At the DFT-PBEsol level, Sc$_4$RuCo (space group I422) (remark: without LO-TO splitting) shows an ω$_{max}$(Γ) of 255 1/cm.